Q: What does transition-state theory on r2SCAN+rVV10 give for the reaction iPrOH → OiPr* + H* (by O-H scission, opening one of the surface's Si-O bonds; iPrOH = isopropanol) on methyl-terminated amorphous SiO2 with residual OH (2.8 Si-CH3 and 1.4 OH per nm²), a model of SiOCH (lateral cell area 1.45 nm², under 10 Pa of gas) (remark: this method missed its lab check on sticking probabilities; one patch of a glass that a learned potential made; the slab may have a lower form; with estimated vibrations)?
A: The lg(A/s⁻¹) for the forward reaction of the adsorbed reactant, T = 250 °C is 11.5 and the log10[k(250 °C)/s⁻¹] for the adsorbed precursor state reacting is -1.9.

Task: estimate the transition-state theory on r2SCAN+rVV10 result for the reaction Mo(NtBu)2(NMe2)2 → Mo(NtBu)(NMe2)2* + NtBu* (Mo(NtBu)2(NMe2)2 = bis(tert-butylimido)bis(dimethylamido)molybdenum) at a full inhibitor layer of aniline (bound by aniline → C6H6N* + ½ H2; 2.6 per nm²) on bare Mo(110) (1.54 nm² cell, gas at 10 Pa) (remark: not checked against measurements; from a constrained structure, not a true saddle; its electronic state is in doubt; with estimated vibrations).
Answer: lg(A/s⁻¹) for the forward reaction of the adsorbed reactant, T = 250 °C 9.5 and log10[k(250 °C)/s⁻¹] for the adsorbed precursor state reacting -59.9

Q: What does transition-state theory on r2SCAN+rVV10 give for the reaction [C5H7O2]* + HfCl4 → Cl* + [C5H7O2]HfCl3* at a full inhibitor layer of acetylacetone (enol) (bound by Hacac + OH* → C5H7O2* + H2O; 3.1 per nm²), less one molecule per cell, on amorphous Ta2O5 with 4.7×10¹⁴ OH/cm² (lateral cell area 1.27 nm², under 10 Pa of gas) (remark: not checked against measurements; a higher saddle may lie on the way; from a constrained structure, not a true saddle; one patch of a glass that a learned potential made; the slab has a lower form; with estimated vibrations)?
A: The lg(A/s⁻¹) for the forward reaction of the adsorbed reactant, T = 250 °C is 13.1 and the log10[k(250 °C)/s⁻¹] for the adsorbed precursor state reacting is -3.0.

Task: estimate the transition-state theory on r2SCAN+rVV10 result for the reaction TiCl4 → TiCl3* + Cl* at a full inhibitor layer of acetic acid (bound by AcOH → C2H3O2* + ½ H2; 7.6 per nm²), less one molecule per cell, on clean Ru(0001) (lateral cell area 1.57 nm², under 10 Pa of gas) (remark: not checked against measurements; from a constrained structure, not a true saddle; includes a rearrangement of the surface; the top may be a constrained point on the way into the layer; with estimated vibrations).
Answer: lg(A/s⁻¹) for the forward reaction of the adsorbed reactant, T = 250 °C 13.0 and log10[k(250 °C)/s⁻¹] for the adsorbed precursor state reacting 8.9